With DFT-r2SCAN, we obtain for B7N4P3 (space group I-4m2) (at 1.5 GPa) a lowest optical phonon frequency at Γ (imaginary shown as negative) of 194.0 1/cm, an isotropic average of the lattice thermal conductivity tensor at room temperature of 108.1 W m-1 K-1, a κL perpendicular to c at room temperature of 131.0 W m-1 K-1 and an average κL at room temperature (isotopically pure) of 117.6 W m-1 K-1.
With DFT-HSE06, we obtain for VMoF6 (space group R-3) (+2.25% uniaxial strain along [11-20]) a lowest optical phonon frequency at Γ (imaginary shown as negative) of 91.01 1/cm.